First-principles data

Within r2SCAN meta-GGA, rhombohedral Ba<sub>2</sub>IrCu (R3m) (biaxially strained by +1.5% in the (0001) plane) is found to have an out-of-plane strain ε<sub>⊥</sub> for the (0001) orientation of -0.587 %.

Within r2SCAN meta-GGA, InGaAl2N4 (R3m) (biaxial ε∥ = -3.6%, (0001) plane) is found to have an out-of-plane strain ε<sub>⊥</sub> for the (0001) orientation of 1.594 %.